Simulation summary

Task: estimate the EV93 result for the Pt_Au defect in RbAuCl₄ [C2/c] (substituted fraction x = 1/6).
Answer: total spin magnetic moment of the cell 1.006 μ_B and highest spin moment of any atom 0.549 μ_B

Task: estimate the BLYP result for the Pb_Al defect in high-temperature hexagonal BaAl₂O₄ (25% Pb substitution).
Answer: total spin magnetic moment of the cell 0.951 μ_B and highest spin moment of any atom 0.234 μ_B